First-principles data

When the gas-phase dissociative ionization e⁻ + AlMe2(OtBu) → AlMe2⁺ + OtBu + 2 e⁻ is calculated with PBE0-D3(BJ)//ωB97X-D3(BJ) (remark: not checked against measurements), the thermochemical threshold at 0 K is 11.01 eV.
We ran r2SCAN-D4//ωB97X-D3(BJ) on the polar dissociation of an isolated Ru(CO)₂(PF₃) molecule to Ru(CO)(PF₃)⁻ and CO⁺ by electron impact (remark: not checked against measurements) and found that its thermochemical threshold at 0 K is 14.09 eV.
When the gas-phase ion-pair formation e⁻ + RuMe(CO)2 → RuMe(CO)⁻ + CO⁺ + e⁻ is calculated with ωB97M-V//ωB97X-D3(BJ) (remark: not checked against measurements; a ground state's spin is unsure), the thermochemical threshold at 0 K is 14.63 eV.
When the gas-phase dissociative electron attachment e⁻ + GeMe2(vinyl) → GeMe2⁻ + C2H3 is calculated with r2SCAN-D4//ωB97X-D3(BJ) (remark: not checked against measurements), the thermochemical threshold at 0 K is 1.79 eV.
We ran CCSD(T)//ωB97X-D3(BJ) on the gas-phase dissociative electron attachment e⁻ + MnMe(CO) → Mn(CO)⁻ + CH3 (remark: not checked against measurements; spin-contaminated; a structure keeps a stray imaginary mode) and found that its thermochemical threshold at 0 K is 1.72 eV.
We ran B2GP-PLYP-D3(BJ)//ωB97X-D3(BJ) on electron-impact dissociative attachment of SnCl₂(OH) gas forming SnCl(OH) and Cl⁻ (remark: not checked against measurements) and found that its thermochemical threshold at 0 K is -1.84 eV.
When the gas-phase dissociative electron attachment e⁻ + PMe2(NCO) → PMe(NCO)⁻ + CH3 is calculated with PBE0-D3(BJ)//ωB97X-D3(BJ) (remark: not checked against measurements), the thermochemical threshold at 0 K is 1.83 eV.
When the gas-phase dissociative electron attachment e⁻ + GaH3(PH3) → GaH3⁻ + PH3 is calculated with r2SCAN-D4//ωB97X-D3(BJ) (remark: not checked against measurements), the thermochemical threshold at 0 K is 0.11 eV.
We ran B2GP-PLYP-D3(BJ)//ωB97X-D3(BJ) on the gas-phase electron-impact dissociative ionization e + TiF₄(C₂H₄) → TiF₃(C₂H₄)⁺ + F + 2e (remark: not checked against measurements) and found that its thermochemical threshold at 0 K is 13.04 eV.
We ran r2SCAN-D4//ωB97X-D3(BJ) on the gas-phase dissociative electron attachment e⁻ + Rh(MeCp)(CO)2 → Rh(CO)2 + MeCp⁻ (remark: not checked against measurements) and found that its thermochemical threshold at 0 K is 2.17 eV.
When the gas-phase ion-pair formation e⁻ + GaBr3 → GaBr2⁺ + Br⁻ + e⁻ is calculated with B2GP-PLYP-D3(BJ)//ωB97X-D3(BJ) (remark: not checked against measurements), the thermochemical threshold at 0 K is 8.03 eV.
We ran PBE0-D3(BJ)//ωB97X-D3(BJ) on the gas-phase ion-pair formation e⁻ + Ta(SiH3)Cl4 → TaCl4⁺ + SiH3⁻ + e⁻ (remark: not checked against measurements) and found that its thermochemical threshold at 0 K is 7.71 eV.
When the gas-phase dissociative electron attachment e⁻ + SnMe3(vinyl) → SnMe2(vinyl) + CH3⁻ is calculated with ωB97M-V//ωB97X-D3(BJ) (remark: not checked against measurements), the thermochemical threshold at 0 K is 2.92 eV.
We ran r2SCAN-D4//ωB97X-D3(BJ) on the gas-phase dissociative ionization e⁻ + BMe(OH)2 → BMe(OH) + OH⁺ + 2 e⁻ (remark: not checked against measurements) and found that its thermochemical threshold at 0 K is 19.05 eV.
We ran ωB97M-V//ωB97X-D3(BJ) on the gas-phase dissociative electron attachment e⁻ + Mg(NH2)(NEtMe) → Mg(NEtMe)⁻ + NH2 (remark: not checked against measurements) and found that its thermochemical threshold at 0 K is 2.52 eV.
When the gas-phase dissociative ionization e⁻ + SiH2(CO) → SiH(CO) + H⁺ + 2 e⁻ is calculated with r2SCAN-D4//ωB97X-D3(BJ) (remark: not checked against measurements), the thermochemical threshold at 0 K is 16.44 eV.
When the gas-phase dissociative electron attachment e⁻ + CCl3I → CCl2I + Cl⁻ is calculated with CCSD(T)//ωB97X-D3(BJ) (remark: not checked against measurements), the thermochemical threshold at 0 K is -0.66 eV.
When the gas-phase dissociative ionization e⁻ + AlMe(nBu) → AlMe + nBu⁺ (rearranged) + 2 e⁻ is calculated with B2GP-PLYP-D3(BJ)//ωB97X-D3(BJ) (remark: not checked against measurements), the thermochemical threshold at 0 K is 8.71 eV.
When the gas-phase dissociative electron attachment e⁻ + Ga(vinyl)2 → Ga(vinyl) + C2H3⁻ is calculated with ωB97M-V//ωB97X-D3(BJ) (remark: not checked against measurements), the thermochemical threshold at 0 K is 1.00 eV.
We ran r2SCAN-D4//ωB97X-D3(BJ) on the gas-phase dissociative electron attachment e⁻ + Si(OSiH3) → Si⁻ + SiH3O (remark: not checked against measurements) and found that its thermochemical threshold at 0 K is 3.51 eV.
When the electron-attachment-induced fragmentation of vapor-phase NH₂OH into H₂NO⁻ and neutral H (parent molecule: hydroxylamine) is calculated with B2GP-PLYP-D3(BJ)//ωB97X-D3(BJ) (remark: not checked against measurements), the thermochemical threshold at 0 K is 2.99 eV.
When the gas-phase dissociative electron attachment e⁻ + AlMe2(OCH2CF3) → AlMe(OCH2CF3) + CH3⁻ is calculated with PBE0-D3(BJ)//ωB97X-D3(BJ) (remark: not checked against measurements), the thermochemical threshold at 0 K is 3.48 eV.
When electron-impact dissociative attachment of NbF₄ gas forming NbF₃ and F⁻ is calculated with PBE0-D3(BJ)//ωB97X-D3(BJ) (remark: not checked against measurements; a ground state's spin is unsure), the thermochemical threshold at 0 K is 2.38 eV.
When the gas-phase dissociative electron attachment e⁻ + Sn(NCO)4 → Sn(NCO)3⁻ + NCO is calculated with ωB97M-V//ωB97X-D3(BJ) (remark: not checked against measurements), the thermochemical threshold at 0 K is -0.82 eV.